First-principles data

BaAg (Pnma)
functional: r²SCAN
hyperbolic spectral bandwidth Δ(ħω): 0.00 eV
average interband ε₂ between 800 and 2500 nm: 30